DFT results

PBE+D3(BJ) predicts that a neutral Sb vacancy defect (VSb) (5-fold site) in monoclinic AsS2Sb2 in C2/m, no. 12 (30-atom supercell, referenced to the pure elements) has a defect formation enthalpy ΔHf of 2.53 eV. r2SCAN meta-GGA predicts that a neutral Si-on-Ge antisite (site 8 of 8) in SiGe in Pm (32-atom cell, Si-rich) (remark: doubtful: it includes the strain energy of another functional's geometry) has a defect formation enthalpy ΔHf of 0.11 eV. DFT (PBEsol) gives a neutral Zn vacancy defect (VZn) (site 4 of 6) in trigonal SSeZn2 in P3m1, no. 156 (48-atom supercell, referenced to the pure elements) (remark: doubtful) a defect formation enthalpy ΔHf of 3.52 eV. PET-OMat-S (machine-learned potential) gives a neutral Se vacancy defect (VSe) (next to 4 In and 2 Sb) in a sheet of InSbSe3 (20-atom supercell, referenced to the pure elements) a defect formation enthalpy ΔHf of 1.57 eV. PET-OMAD-S (machine-learned potential) predicts that a neutral Te vacancy defect (VTe) (site 2 of 5) in a sheet of BiSb3SeTe5 (20-atom supercell, referenced to the pure elements) has a defect formation enthalpy ΔHf of 1.15 eV. PET-OMat-S (machine-learned potential) gives a neutral Si vacancy defect (VSi) (site 3 of 4) in rhombohedral GeSi4Sn3 in R3m, no. 160 (32-atom supercell, referenced to the pure elements) a defect formation enthalpy ΔHf of 1.34 eV. DFT (PBEsol) gives a neutral K vacancy in KCdSb in P4/nmm (24-atom cell, from the pure elements) a defect formation enthalpy ΔHf of 1.58 eV. DFT (PBE) predicts that a neutral Al vacancy defect (VAl) (site 2 of 2) in trigonal Al2InP3 in P3m1, no. 156 (24-atom supercell, referenced to the pure elements) has a defect formation enthalpy ΔHf of 4.66 eV. PET-MAD-S 1.6 (machine-learned potential) gives neutral antisite Ge on the W sublattice (GeW) (next to 10 Si) in orthorhombic GeSi7W4 in Amm2, no. 38 (24-atom supercell, referenced to the pure elements) a defect formation enthalpy ΔHf of 5.26 eV. PET-OMAD-S (machine-learned potential) gives a neutral Pb vacancy (site 1 of 4) in Pb4SnS4Te in Cm (30-atom cell, from the pure elements) a defect formation enthalpy ΔHf of 1.20 eV. PET-OMAD-S (machine-learned potential) predicts that a neutral As vacancy defect (VAs) in orthorhombic AsNbPTa in Imm2, no. 44 (36-atom supercell, referenced to the pure elements) has a defect formation enthalpy ΔHf of 3.78 eV. DFT (PBE) predicts that a neutral O vacancy (site 5 of 5) in Ba2Pd7Hg3O14 in C2/m (26-atom cell, from the pure elements) has a defect formation enthalpy ΔHf of 1.56 eV.